Simulation summary

Crystal & Space group & Functional & Result \\
\hline
CsLiBeCl$_{4}$ & P2$_{1}$/m & r2SCAN+rVV10 & mean Bader basin volume V$_{Bader}$ of Cs 36.1 Å^3; mean Bader basin volume V$_{Bader}$ of Li 3.8 Å^3; mean Bader basin volume V$_{Bader}$ of Be 1.8 Å^3; mean Bader basin volume V$_{Bader}$ of Cl 31.9 Å^3 \\
Nb$_{5}$GaP$_{2}$ & I4/mcm & r²SCAN & mean Bader basin volume V$_{Bader}$ of Nb 15.3 Å^3; mean Bader basin volume V$_{Bader}$ of Ga 18.4 Å^3; mean Bader basin volume V$_{Bader}$ of P 16.4 Å^3 \\
RuRh$_{9}$Pt$_{2}$ & P4/mmm & r²SCAN & mean Bader basin volume V$_{Bader}$ of Ru 13.4 Å^3; mean Bader basin volume V$_{Bader}$ of Rh 13.6 Å^3; mean Bader basin volume V$_{Bader}$ of Pt 15.8 Å^3 \\
Sr$_{2}$IrC & I$\bar{4}$2d & r²SCAN & mean Bader basin volume V$_{Bader}$ of Sr 27.9 Å^3; mean Bader basin volume V$_{Bader}$ of Ir 42.3 Å^3; mean Bader basin volume V$_{Bader}$ of C 15.1 Å^3 \\
BaMgIn2Ge & Imm2 & r²SCAN & mean Bader basin volume V$_{Bader}$ of Ba 29.1 Å^3; mean Bader basin volume V$_{Bader}$ of Mg 8.8 Å^3; mean Bader basin volume V$_{Bader}$ of In 32.6 Å^3; mean Bader basin volume V$_{Bader}$ of Ge 34.7 Å^3 \\
MgHf2Nb & P4/mmm & r²SCAN & mean Bader basin volume V$_{Bader}$ of Mg 9.1 Å^3; mean Bader basin volume V$_{Bader}$ of Hf 25.3 Å^3; mean Bader basin volume V$_{Bader}$ of Nb 24.6 Å^3 \\
CsLiCeSe3 & P21/m & r2SCAN+rVV10 & mean Bader basin volume V$_{Bader}$ of Cs 38.8 Å^3; mean Bader basin volume V$_{Bader}$ of Li 3.6 Å^3; mean Bader basin volume V$_{Bader}$ of Ce 19.7 Å^3; mean Bader basin volume V$_{Bader}$ of Se 40.5 Å^3 \\
LaNbB4 & P6/mmm & r²SCAN & mean Bader basin volume V$_{Bader}$ of La 18.6 Å^3; mean Bader basin volume V$_{Bader}$ of Nb 11.5 Å^3; mean Bader basin volume V$_{Bader}$ of B 9.3 Å^3 \\
Li$_{21}$Fe$_{4}$O$_{16}$ & C2 & r2SCAN+U & mean Bader basin volume V$_{Bader}$ of Li 3.0 Å^3; mean Bader basin volume V$_{Bader}$ of Fe 10.9 Å^3; mean Bader basin volume V$_{Bader}$ of O 17.6 Å^3 \\
Sc2Rh5Sn & Pbam & r²SCAN & mean Bader basin volume V$_{Bader}$ of Sc 9.5 Å^3; mean Bader basin volume V$_{Bader}$ of Rh 17.8 Å^3; mean Bader basin volume V$_{Bader}$ of Sn 16.4 Å^3 \\
La$_{3}$Mg$_{2}$Ga$_{4}$ & C2/m & r²SCAN & mean Bader basin volume V$_{Bader}$ of La 25.8 Å^3; mean Bader basin volume V$_{Bader}$ of Mg 8.6 Å^3; mean Bader basin volume V$_{Bader}$ of Ga 33.2 Å^3 \\
Pd$_{8}$ZnAl$_{2}$ & C2/m & r²SCAN & mean Bader basin volume V$_{Bader}$ of Pd 17.1 Å^3; mean Bader basin volume V$_{Bader}$ of Zn 11.7 Å^3; mean Bader basin volume V$_{Bader}$ of Al 5.9 Å^3 \\